r2SCAN run on wurtzite AlN co-doped with Mg (25% of cation sites) and Ta (12.5% of cation sites), (0001) thin film under 0% biaxial strain, one quasirandom Al30Mg12Ta6N48 supercell, monodomain state (remark: the same calculation in r2SCAN+rVV10 missed its lab check) finished: clamped-film piezoelectric coefficient d33,f along the film normal = 8.34 pm/V
LDA run on wurtzite AlN with Lu on 16.7% of the cation sites, (0001) film at +2% biaxial strain, one quasi-random Al40Lu8N48 cell, single domain (remark: the same calculation in r2SCAN+rVV10 missed its lab check) finished: clamped-film piezoelectric coefficient d33,f along the film normal = 11.06 pm/V
PBEsol run on w-Al0.67Sc0.33N:Ga with Ga at 16.7% of cation sites, (0001) thin film under -3% biaxial strain, one quasirandom Al24Sc16Ga8N48 supercell, monodomain state (remark: the same calculation in r2SCAN+rVV10 missed its lab check) finished: clamped-film piezoelectric coefficient d33,f along the film normal = 4.75 pm/V
PBEsol run on Hf0.5Zr0.5O2, polar orthorhombic phase (Pca21), film orientation (001), biaxial strain -3%, alloy model: one Hf16Zr16O64 SQS, domain state: single, tensor axes: 1 = long axis, 3 = P direction from the fluorite reference (remark: not checked against measurements; functionals disagree widely) finished: clamped-film piezoelectric coefficient d33,f along the film normal = -1.12 pm/V
LDA run on ferroelectric orthorhombic (Pca2_1) HfO2 with 1.56% uncompensated oxygen vacancies (per O site), (111) film, ε_biaxial = +2%, Hf32O63 per cell, monodomain, long axis ∥ x_1, P (vs. fluorite) along +x_3 (remark: not checked against measurements) finished: clamped-film piezoelectric coefficient d33,f along the film normal = -0.47 pm/V
LDA run on Pca2₁ Hf0.5Zr0.5O2 with 3.12% Be on cation sites, compensated by vacancies on 1.56% of O sites, film orientation (111), biaxial strain +2%, alloy model: one Zr16Hf15BeO63 SQS, domain state: single, tensor axes: 1 = long axis, 3 = P direction from the fluorite reference (remark: not checked against measurements) finished: clamped-film piezoelectric coefficient d33,f along the film normal = 1.51 pm/V
r2SCAN run on wurtzite Al0.75Sc0.25N with Si on 6.25% of the cation sites and compensating vacancies on 2.08% of the cation sites, (0001) film at -2% biaxial strain, one quasi-random Al32Sc12Si3N48 cell, single domain (remark: the same calculation in r2SCAN+rVV10 missed its lab check) finished: clamped-film piezoelectric coefficient d33,f along the film normal = 5.51 pm/V
r2SCAN run on polar orthorhombic (Pca21) HfO2 with Ce on 6.25% of the cation sites, film orientation (001), biaxial strain +3%, alloy model: one Hf30Ce2O64 SQS, domain state: single, tensor axes: 1 = long axis, 3 = P direction from the fluorite reference (remark: not checked against measurements) finished: clamped-film piezoelectric coefficient d33,f along the film normal = -9.84 pm/V
r2SCAN run on w-ZnO:Ca with Ca at 8.33% of cation sites, (0001) thin film under -1% biaxial strain, one quasirandom Zn44Ca4O48 supercell, monodomain state (remark: the same calculation in r2SCAN+rVV10 missed its lab check) finished: clamped-film piezoelectric coefficient d33,f along the film normal = 6.13 pm/V
r²SCAN+rVV10 run on w-ZnO:Mg with Mg at 16.7% of cation sites, (0001) thin film under 0% biaxial strain, one quasirandom Zn40Mg8O48 supercell, monodomain state (remark: this method missed its lab check) finished: clamped-film piezoelectric coefficient d33,f along the film normal = 6.53 pm/V
LDA run on w-AlN:Gd with Gd at 33.3% of cation sites, (0001) thin film under -3% biaxial strain, one quasirandom Al32Gd16N48 supercell, monodomain state (remark: the same calculation in r2SCAN+rVV10 missed its lab check) finished: clamped-film piezoelectric coefficient d33,f along the film normal = 3.97 pm/V
LDA run on Pca2₁ ZrO2 with 12.5% Gd on cation sites, compensated by vacancies on 3.12% of O sites, film orientation (111), biaxial strain 0%, alloy model: one Zr28Gd4O62 SQS, domain state: single, tensor axes: 1 = long axis, 3 = P direction from the fluorite reference (remark: not checked against measurements; a more distorted form of the stress-free polar phase is lower; functionals disagree widely) finished: clamped-film piezoelectric coefficient d33,f along the film normal = 2.07 pm/V